Calculated properties

[r²SCAN] monoclinic Ta5C3N3 (101) surface (C2/m): E_surf = 1.44 J/m2
[r2SCANh] monoclinic Be12Zn4PoSe15 (Cm): formation energy = -0.88 eV/atom